Calculated properties

TiCo7 [Fm-3m]
functional: SevenNet-0 (machine-learned potential)
bulk modulus B: 165 GPa

Ta-Hg compound TaHg<sub>3</sub> [P-6m2], on the lattice of TaAu3
functional: PET-OMat-S (machine-learned potential)
bulk modulus B: 201 GPa

indium gold sulfide InAuS [R-3m]
functional: PET-OMat-S (machine-learned potential)
bulk modulus B: 28 GPa

RbNa2TcO4 [I-4]
functional: PET-OMat-S (machine-learned potential)
bulk modulus B: 38 GPa